Computed values

When rhombohedral YOF (0001) covered by orthorhombic Au2O3 (100) is calculated with r²SCAN+rVV10 with HSE06 band edges, the valence band offset of the film with respect to the substrate is 0.0915 eV and the conduction band offset of the film with respect to the substrate is -4.07 eV.
When monoclinic TaON (100) covered by monoclinic LuNbO4 (010) is calculated with r²SCAN+rVV10 with HSE06 band edges, the valence band offset of the film with respect to the substrate is -1.65 eV and the conduction band offset of the film with respect to the substrate is 0.471 eV.
When cubic GaAs (100) covered by chalcopyrite MgGeAs2 (100), fit 2 is calculated with r²SCAN+rVV10 with HSE06 band edges, the valence band offset of the film with respect to the substrate is -0.339 eV and the conduction band offset of the film with respect to the substrate is -0.131 eV.
We ran r²SCAN+rVV10 with HSE06 band edges on Pnma GaO2H(100) on Pnma CaTiO3(100) and found that its valence band offset of the film with respect to the substrate is -0.100 eV and its conduction band offset of the film with respect to the substrate is 1.50 eV.